According to DFT-r2SCAN, Ag3 Mg6 Rh1 (P2_1/m) has a mean Bader basin volume (Mg) of 6.7 Å³, a mean Bader basin volume (Rh) of 40.3 Å³ and a mean Bader basin volume (Ag) of 32.8 Å³.

At the r2SCAN+rVV10 level, Sb1 Sr1 (P6_3/mmc) shows a mean Bader basin volume (Sr) of 22.0 Å³ and a mean Bader basin volume (Sb) of 51.6 Å³.

At the DFT-r2SCAN level, Mo1 V6 (R-3) shows a mean Bader basin volume (V) of 12.8 Å³ and a mean Bader basin volume (Mo) of 18.3 Å³.

According to DFT-r2SCAN, C1 O5 Y2 (C2/c) has a mean Bader basin volume (Y) of 12.4 Å³, a mean Bader basin volume (C) of 2.7 Å³ and a mean Bader basin volume (O) of 13.9 Å³.

At the r2SCAN+rVV10 level, C7H17EuO11 (P-1) shows a mean Bader basin volume (Eu) of 14.2 Å³, a mean Bader basin volume (H) of 3.8 Å³, a mean Bader basin volume (C) of 6.5 Å³ and a mean Bader basin volume (O) of 16.3 Å³.

According to DFT-r2SCAN, Al5 Au2 Ca1 (Immm) has a mean Bader basin volume (Ca) of 14.3 Å³, a mean Bader basin volume (Au) of 37.0 Å³ and a mean Bader basin volume (Al) of 12.5 Å³.

At the r2SCAN+rVV10 level, Ge1 Ni5 Te2 (I4/mmm) shows a mean Bader basin volume (Ni) of 11.3 Å³, a mean Bader basin volume (Ge) of 12.5 Å³ and a mean Bader basin volume (Te) of 29.1 Å³.

At the DFT-r2SCAN level, Ba4Pd3Si (Pmm2) shows a mean Bader basin volume (Ba) of 30.8 Å³, a mean Bader basin volume (Pd) of 32.7 Å³ and a mean Bader basin volume (Si) of 32.1 Å³.

At the DFT-r2SCAN level, Sc6P2Te3S (C2/m) shows a mean Bader basin volume (Sc) of 11.5 Å³, a mean Bader basin volume (P) of 28.7 Å³, a mean Bader basin volume (Te) of 35.9 Å³ and a mean Bader basin volume (S) of 26.5 Å³.

At the DFT-r2SCAN level, Ca1 Pd1 Si1 Zn2 (Imm2) shows a mean Bader basin volume (Ca) of 13.8 Å³, a mean Bader basin volume (Pd) of 22.1 Å³, a mean Bader basin volume (Zn) of 17.1 Å³ and a mean Bader basin volume (Si) of 19.6 Å³.

According to DFT-r2SCAN, Pd3 Pt1 W2 (Pmm2) has a mean Bader basin volume (W) of 13.9 Å³, a mean Bader basin volume (Pd) of 14.9 Å³ and a mean Bader basin volume (Pt) of 16.9 Å³.

According to DFT-r2SCAN, Al2 Cu1 Ni1 Pt2 Ti2 (P-4m2) has a mean Bader basin volume (Ti) of 9.3 Å³, a mean Bader basin volume (Ni) of 14.8 Å³, a mean Bader basin volume (Pt) of 25.8 Å³, a mean Bader basin volume (Cu) of 14.5 Å³ and a mean Bader basin volume (Al) of 6.7 Å³.

According to DFT-r2SCAN, Ir1 Ti2 V1 (P4/mmm) has a mean Bader basin volume (Ti) of 10.5 Å³, a mean Bader basin volume (V) of 16.6 Å³ and a mean Bader basin volume (Ir) of 22.5 Å³.

According to DFT-r2SCAN, Ag3 In2 La4 (C2/m) has a mean Bader basin volume (La) of 25.4 Å³, a mean Bader basin volume (Ag) of 27.2 Å³ and a mean Bader basin volume (In) of 32.9 Å³.

According to DFT-r2SCAN, Al5 Ga1 Zr2 (Pbam) has a mean Bader basin volume (Zr) of 16.2 Å³, a mean Bader basin volume (Ga) of 20.2 Å³ and a mean Bader basin volume (Al) of 16.7 Å³.

According to DFT-r2SCAN, Si11 Y8 (Imm2) has a mean Bader basin volume (Y) of 16.3 Å³ and a mean Bader basin volume (Si) of 23.6 Å³.

According to DFT-r2SCAN, β-V4As3 has a mean Bader basin volume (V) of 11.1 Å³ and a mean Bader basin volume (As) of 21.4 Å³.

According to DFT-r2SCAN, Sc5Ni2Pt (I4/mcm) has a mean Bader basin volume (Sc) of 12.5 Å³, a mean Bader basin volume (Ni) of 24.0 Å³ and a mean Bader basin volume (Pt) of 39.0 Å³.

According to DFT-r2SCAN, Gd3ScO6 (Cmc21) has a mean Bader basin volume (Gd) of 14.6 Å³, a mean Bader basin volume (Sc) of 9.6 Å³ and a mean Bader basin volume (O) of 14.6 Å³.

At the DFT-r2SCAN level, Cu1 O1 Sc1 Te1 (P4/nmm) shows a mean Bader basin volume (Cu) of 13.4 Å³, a mean Bader basin volume (Sc) of 10.0 Å³, a mean Bader basin volume (O) of 12.3 Å³ and a mean Bader basin volume (Te) of 31.5 Å³.

At the DFT-r2SCAN level, Al1 N2 S1 Sc4 (P-6m2) shows a mean Bader basin volume (Sc) of 10.3 Å³, a mean Bader basin volume (Al) of 29.6 Å³, a mean Bader basin volume (N) of 15.0 Å³ and a mean Bader basin volume (S) of 21.7 Å³.

According to DFT-r2SCAN, Sc3SeS2 (Immm) has a mean Bader basin volume (Sc) of 11.0 Å³, a mean Bader basin volume (Se) of 28.0 Å³ and a mean Bader basin volume (S) of 25.2 Å³.

According to DFT-r2SCAN, Ni2 Pt1 (Immm) has a mean Bader basin volume (Ni) of 10.3 Å³ and a mean Bader basin volume (Pt) of 16.4 Å³.

According to DFT-r2SCAN, Ba2MgGa4Sn3 (P-4m2) has a mean Bader basin volume (Ba) of 28.7 Å³, a mean Bader basin volume (Mg) of 9.7 Å³, a mean Bader basin volume (Ga) of 27.0 Å³ and a mean Bader basin volume (Sn) of 30.9 Å³.